First-principles data

Compound  Symmetry  System  Method  Remark  Result
cubic ordered In<sub>0.25</sub>Al<sub>0.75</sub>P  No. 215  interstitial chlorine atom (Cl<sub>i</sub>), alloy with an ordered atomic arrangement  r2SCAN with HSE06 band edges  a lower state may be missing; a further charge may be stable  lowest stable charge state -1 e
single Cl atom on suspended monolayer h-BN with a tetravacancy formed by removing one N and its three nearest neighbours, its 6 edge atoms substituted by O  -  -  HSE06-D3(BJ) on r2SCAN+rVV10 geometries  r2SCAN+rVV10 missed the one such barrier measured; partly strain, at r2SCAN+rVV10's lattice constant  TS energy for crossing the sheet (free-atom reference) 1.02 eV; relative energy at the transition state for passing through the sheet (reference ½ Cl<sub>2</sub>) 2.33 eV; penetration TS energy referenced to an adatom on the defect-free sheet 1.52 eV
gaseous SiCl2I2  -  name: dichlorodiiodosilane  binary-encounter-Bethe (BEB) theory on G0W0 levels//ωB97X-D3(BJ)  not checked against measurements  total electron impact ionisation cross-section at 70 eV 20.0 Å²; total electron impact ionisation cross-section at 100 eV 18.5 Å²; total electron impact ionisation cross-section at 200 eV 13.7 Å²; total electron impact ionisation cross-section at 500 eV 7.57 Å²; total electron impact ionisation cross-section at 1000 eV 4.47 Å²
α-Al2O3  R-3c  interstitial Rh, charge 0, spin 1/2, about C1 symmetry, nucleus: Rh with 5 O at 2.03 to 2.41 Å and 1 Al at 2.16 Å, part of the defect and with the most spin  hybrid DFT (HSE06)  transition-metal guests' couplings missed their lab check; the orbital term is left out, and may be large  ¹⁰³Rh principal hyperfine coupling of smallest magnitude 70.3 MHz; intermediate-magnitude principal value of the ¹⁰³Rh hyperfine tensor 84.0 MHz; principal component of the ¹⁰³Rh A tensor largest in absolute value 153 MHz; core-polarization part of the isotropic ¹⁰³Rh hyperfine coupling 16.1 MHz
pre-reactive complex for the silylation reaction NiCl<sub>2</sub> + Si<sub>2</sub>Cl<sub>6</sub> → Ni(SiCl<sub>3</sub>)Cl + SiCl<sub>4</sub> in the gas phase  -  spin multiplicity 3  PW6B95-D3(BJ)//ωB97X-D3(BJ)  not checked against measurements  enthalpy relative to the separated reactants at 298 K -41.9 kJ/mol
clean GaSb(110) surface  -  reaction InCl(g) → InCl* (adsorption of a growth species), cell cross-section 1.58 nm² parallel to the surface  r2SCAN+rVV10  not checked against measurements  adsorption energy (negative values indicate binding) -1.58 eV
diamond(100)(2×1) with each dimer atom capped by one H  -  etch step (*C)2(*CH)CH + H(g) → (*C)(*CH)CH2 + *C• (H• breaking the C-C back bond), simulation cell with a 1.01 nm² cross-section parallel to the surface  HSE06-D3(BJ)//r2SCAN+rVV10  not checked against measurements  adsorption energy of the unreacted molecule (negative = exothermic) 0.00 eV; reaction energy from the separated reactants to the product 0.70 eV
antipolar orthorhombic (Pbca) HfO2 with Y on 6.25% of the cation sites and compensating vacancies on 1.56% of the O sites  -  clamped to the polar phase's (111) plane at -2% biaxial strain, in its own lowest orientation, one quasi-random Hf30Y2O63 cell  HSE06 on r2SCAN+rVV10 geometries  not checked against measurements  ΔE<sub>HOMO</sub> relative to the polar Pca2_1 film, aligned at the anions -0.16 eV; CBO with respect to the polar Pca21 film, aligned at the anions 0.45 eV
GaN(0001), with three Cl for every four top Ga atoms  -  reaction Ga* + Cl* + CH3OH(g) → Ga(OCH3)* + HCl(g) at a top Ga atom (originally bonded to 3 N and 2 Cl), 1.05 nm² cell  r2SCAN+rVV10  not checked against measurements; the polar slab has an unscreened field  reaction energy of ligand uptake 0.02 eV
H-covered AlN(0001) surface with (2×2) periodicity and N adatoms  -  reaction Ga(C2H5)3(g) + H* → Ga(C2H5)2* + C2H6(g) (exchange with a surface group; the molecule's C atom bonds to the surface group's H atom, and the rest of the molecule stays on the surface) at a surface N adatom, cell cross-section 1.00 nm² parallel to the surface  RPBE//r2SCAN+rVV10  not checked against measurements  precursor-state adsorption energy before reaction (negative = bound) 0.14 eV; energy change on going from the separated reactants to the separated products -0.46 eV; product-complex energy relative to the separated reactants (products adsorbed, not yet desorbed) -0.25 eV; desorption energy E<sub>des</sub> (gaseous product) -0.22 eV
amorphous In-Ga-Zn oxide (In:Ga:Zn = 1:1:2)  -  O atom (bonded to 2 Ga and 1 Zn; 3.10 Å from the defect) at an O vacancy (charge +2; the missing O was bonded to 2 Ga and 1 Zn; nearest metals Zn at 2.6 Å, Ga at 2.9 Å, Ga at 3.0 Å, Zn at 3.1 Å and Zn at 3.2 Å)  HSE06 on r2SCAN geometries  such values missed their lab check; a learned potential made the glass; includes a lasting rearrangement of the glass  ¹⁷O quadrupole coupling C_Q (eQV_zz/h) 4.11 MHz
4H-silicon carbide  -  carbon–scandium complex (C<sub>Si</sub>–Sc<sub>Si</sub>), 4H polytype, charge -1, C1 symmetry, local vibrational mode: the 2nd highest of 5, mostly of atoms other than the defect's C, in a phonon gap  RPBE at r2SCAN's lattice  its lab check passed, but had no case like this  harmonic vibrational frequency (96-site supercell, single k-point) 703 cm⁻¹
Ag(100) + 24.1 O/nm² (adsorbed on the bare surface)  -  removal of one surface atom as Ag(g), simulation cell with a 1.33 nm² cross-section parallel to the surface  RPBE//r2SCAN+rVV10  not checked against measurements; a rebuilt layer, which a real surface needn't reach; an upper bound; the slab may be too thin  energy required for removal at the least strongly held site found, any ligands being taken from the surface 1.91 eV
oxygen interstitial near the heterointerface of an amorphous Al<sub>2</sub>O<sub>3</sub> film on amorphous SiO<sub>2</sub>  -  2.7 Å into the amorphous Al<sub>2</sub>O<sub>3</sub> layer from interface #1, charge-0 geometry bonded to 1 Al + 1 Si, charge--2 geometry bonded to 3 Al, E<sub>F</sub> at a-Al<sub>2</sub>O<sub>3</sub> VBM, against the O<sub>2</sub> molecule  HISS  one site in one model; its depth differs with its charge; not checked against measurements  formation energy of the defect with charge q = -1 4.01 eV
Zn<sub>2</sub>SnO<sub>4</sub> (P<sub>4122</sub>) containing 7.7×10²⁰ cm⁻³ substitutional Sb on Sn sites (6.25% site fraction)  -  neutral dopants in a periodic supercell, undoped r2SCAN lattice parameters, without SOC  TASK on r2SCAN geometries  not checked against measurements  penetration of the Fermi level into the conduction band of the impurity-free host with as many electrons in a uniform positive background 0.893 eV
H-terminated Si<sub>0.5</sub>Ge<sub>0.5</sub>(100)-(2×1) with one H per dimer atom  -  etch step H(g) → H (on the site's neighbour Ge), with the surface's Ge-Ge parted (the first reaction of H• near the Ge-Ge back bond of (*Ge)(*Si)GeH2; once the site has reacted with 1 H2), near the site: one Ge that starts bonded to Si at 2.39, Ge at 2.43, Ge at 2.44 and Ge at 2.45 Å, 1.22 nm² cell  r2SCAN+rVV10  this method missed its lab check on barriers; another bond may react more easily; no saddle was found; one random arrangement of the alloy; semilocal DFT tends to lower or remove radicals' barriers  E<sub>a</sub> from the start of the path 0.00 eV
amorphous HfO<sub>2</sub> on an amorphous InGaZnO<sub>4</sub> substrate  -  Hf atom (bonded to 6 O at 1.99 to 2.23 Å; 5.5 Å from the defect's centre; 1.0 Å into the amorphous HfO2 from the interface) at a Ga vacancy with added 2 H (charge -1; 4.0 Å into the amorphous InGaZnO4 from the interface) in a stack  HSE06 ΔSCF  atoms' shifts narrowly missed their lab check; one small model of the interface; includes a wider rearrangement of the stack; the passivant doesn't stay bonded at the defect; the frozen core made Hf's shifts 21% too large in test molecules  defect-induced shift in the Hf 4f binding energy of the same atom -0.89 eV
monoclinic zirconia  No. 14  vanadium incorporated on the zirconium sublattice, charge -2, spin 3/2, about C1 symmetry, nucleus: O with 3 Zr at 2.11 to 2.21 Å and 1 V at 2.21 Å, 2.21 Å from the atom with the most spin  hybrid DFT (HSE06)  -  a<sub>iso</sub>(¹⁷O) 1.66 MHz; anisotropic ¹⁷O hyperfine coupling constant b (A∥ = a + 2b) 0.29 MHz; quadrupolar coupling constant χ of oxygen-17 -0.82 MHz; electric field gradient asymmetry parameter 0.43; Voronoi spin population of the atom 0.030 electrons; s-projected spin magnetization within the atom's PAW sphere -0.001 electrons
alpha-quartz silica  -  magnesium–phosphorus complex (Mg<sub>Si</sub>–P<sub>Si</sub>), most stable geometry for each charge state  DD-r2SCAN  not checked against measurements  lowest eigenvalue of the elastic dipole tensor in charge state -1, with the Fermi level at the VBM (positive for lattice expansion) -2.4 eV; intermediate principal value of the elastic dipole tensor (positive = expansive) for charge state -1, Fermi level at the VBM 0.3 eV; largest elastic dipole eigenvalue at charge -1, Fermi energy at the valence-band maximum (positive if the lattice expands) 8.1 eV
cubic NiAl (nickel monoaluminide)  No. 221  calcium incorporated on the nickel sublattice (Ca<sub>Ni</sub>)  RPBE on r2SCAN geometries  not checked against measurements; may not be converged with the cell's size  defect formation energy of dissolved Ca, chemical potentials fixed by bulk Ca and bulk Ni 3.87 eV
Co/Ir(111) (single adatom, B step, triangular microfacet)  -  -  DFT (PBEsol)  -  E<sub>step</sub> − E<sub>terrace</sub> (adatom at the lower step edge) -0.766 eV
gaseous Mo(acac)3  -  name: tris(acetylacetonato)molybdenum  binary-encounter-Bethe (BEB) theory on Hartree-Fock orbitals with an ωB97M-V threshold  not checked against measurements  total electron impact ionisation cross-section at 8 eV 0.438 Å²; total electron impact ionisation cross-section at 10 eV 1.33 Å²; total electron impact ionisation cross-section at 12 eV 2.78 Å²; total electron impact ionisation cross-section at 15 eV 5.86 Å²; total electron impact ionisation cross-section at 20 eV 14.7 Å²; total electron impact ionisation cross-section at 30 eV 29.3 Å²
antimonselite (antimony selenide)  -  platinum incorporated on the antimony sublattice (Pt<sub>Sb</sub>), substitutional on Wyckoff site 4c, surrounded by 6 selenium atoms at a mean 2.95 Å, atoms taken from and returned to the pure elements  hybrid DFT (HSE06)  a hybrid suits this metal reservoir poorly; not checked against measurements  formation energy with the Fermi level at midgap 0.12 eV; lowest-formation-energy charge state at midgap -1 e; defect formation energy at the valence band maximum (q = +3) -0.50 eV; defect formation energy at the valence band maximum (q = -1) 0.84 eV; defect formation energy at the valence band maximum (q = -3) 3.42 eV
polar orthorhombic hafnium oxide  No. 29  carbon incorporated on the oxygen sublattice (C<sub>O</sub>), charge +3, at a 4-fold site of O, C1 symmetry, local vibrational mode: the highest of 2  DFT (r2SCAN)  -  mode kinetic energy fraction on the defect C 0.61; KE(O)/KE(mode) for O at 1.40 Å from defect C (higher ratio of 2 such atoms) 0.26; fraction of the mode's kinetic energy on an O atom 1.40 Å from the defect's C (smaller fraction of 2 such atoms) 0.12
single Y impurity atom in glassy SiOₓ with x = 1.5  -  +2 charge state, Fermi level at the middle of the gap, averaged over supercells using the most stable site in each  PBEsol on r2SCAN geometries  not checked against measurements; the glass is a bond-switching model; the glass settled further in some cells; charge or spin leaves the guest in some cells  incorporation energy with respect to bulk Y 1.43 eV; E<sub>sol</sub> vs. isolated Y atom -3.18 eV
slab of Ge(110) whose top-layer atoms are each capped with one H  -  etch step (*Ge)(*GeH)2Ge(OCH3) + HCl(g) → (*Ge)(*GeH)GeCl(OCH3) + *GeH2 (HCl breaking the Ge-Ge chain bond), computational cell spanning 1.36 nm² in the surface plane  transition-state theory on r2SCAN+rVV10  this method missed its lab check on barriers  log₁₀ of the barrier-crossing rate (s⁻¹ per free site) from the gas phase at 25 °C and 1 Torr -21.3; log₁₀ of the barrier-crossing rate (s⁻¹ per free site) from the gas phase at 250 °C and 1 Torr -10.9; log₁₀ of the barrier-crossing rate (s⁻¹ per free site) from the gas phase at 600 °C and 1 Torr -5.2; decadic logarithm of the barrier-crossing rate constant in s⁻¹ from the adsorbed state at 25 °C -17.3; decadic logarithm of the barrier-crossing rate constant in s⁻¹ from the adsorbed state at 250 °C -4.3; decadic logarithm of the barrier-crossing rate constant in s⁻¹ from the adsorbed state at 600 °C 2.6
amorphous indium gallium oxide with an atomic In:Ga ratio of 2:1  -  O atom (neighbours Ga at 1.88 Å (which has 5 O), Ga at 1.98 Å (6 O), In at 2.18 Å (5 O), In at 2.50 Å (4 O); 2.75 Å from the defect) at an O vacancy (charge 0; the missing O was bonded to 4 In; nearest metals In at 1.6 Å, In at 2.2 Å, In at 2.2 Å, In at 2.6 Å and In at 3.6 Å), broadening of 1 eV, energy axis shifted so the ZnO peak matches experiment  r2SCAN with half a core hole  such values missed their lab check; a learned potential made the glass  O K-edge absorption onset at a cross section of 0.25 Mb 531.42 eV; O K-edge XAS intensity-weighted average energy (IWAE, 528–548 eV) 538.99 eV; photon energy of the 1st of 2 absorption maxima at the oxygen K edge 535.0 eV; energy of the 2nd of 2 maxima in the oxygen K-edge X-ray absorption spectrum 541.2 eV
a-LaAlO<sub>3</sub>  -  reaction La-O + H2 → La-H + H-O of one molecule with one La-O bond, at a single 2.4 Å bond chosen for a low-lying transition state, where the attacked La has 7 O neighbours and the leaving O has 1 Al and 2 La neighbours at 102° and 125° to that bond, in the product  r2SCAN+rVV10  a learned potential made the glass; other bonds change too  Bader charge on the attacked La atom 2.15 e; net atomic charge of the leaving O from Bader analysis -1.46 e; Bader effective charge of the attacking H atom from the molecule -0.59 e; q<sub>Bader</sub>(transferred H) 0.57 e
OsAl  Pm-3m  Hf migration by the vacancy mechanism, starting from Hf on Os's site and a vacancy of Os, whose lowest pair has Hf moved to Al's site  optB86b-vdW on r2SCAN geometries  the same calculation in r2SCAN missed its lab check; an upper bound  extrinsic diffusion activation energy (fixed vacancy concentration) 2.76 eV
N_O defect near the interface between amorphous HfO<sub>2</sub> and the amorphous In<sub>2</sub>O<sub>3</sub> beneath it  -  5.5 Å from interface 1 on the amorphous In<sub>2</sub>O<sub>3</sub> side  TASK  one site in one model; one charge is only metastable; the glass itself may hold the carrier; includes a wider rearrangement of the stack; a lower state of another sort isn't counted; an unsure charge correction; the same calculation in HSE06 missed its lab check  thermodynamic transition level ε(+6/+5) relative to the valence band maximum of amorphous In<sub>2</sub>O<sub>3</sub> -0.04 eV
a-InGaZnO (In:Ga:Zn = 1:4:1)  -  O atom (neighbours Ga at 1.85 Å (which has 4 O), In at 2.06 Å (4 O), Zn at 2.06 Å (4 O); 3.37 Å from the defect) at an O vacancy (charge +2; the missing O was bonded to 1 In, 1 Ga and 1 Zn; nearest metals Ga at 2.0 Å, Zn at 2.3 Å, In at 2.8 Å, Ga at 3.1 Å and Zn at 3.1 Å)  r2SCAN ΔSCF  not checked against measurements; a learned potential made the glass; includes a lasting rearrangement of the glass; without the cell's charged background, about 0.2 eV higher per unit of positive charge  core-electron binding energy shift ΔCEBE of O 1s from the O mean in the defect-free film 0.24 eV
a-InGaZnO (In:Ga:Zn = 1:2:1)  -  O atom (neighbours Ga at 1.83 Å (which has 4 O), Zn at 1.97 Å (5 O), In at 2.05 Å (5 O); 3.6 Å from the defect) at an O vacancy (charge 0; the missing O was bonded to 2 Ga and 2 Zn; nearest metals Ga at 1.3 Å, Zn at 1.8 Å, Zn at 2.0 Å, Ga at 2.4 Å and Ga at 3.2 Å)  HSE06 ΔSCF on r2SCAN geometries  not checked against measurements; a learned potential made the glass; includes a lasting rearrangement of the glass  core-electron binding energy shift ΔCEBE of O 1s from the O mean in the defect-free film 0.21 eV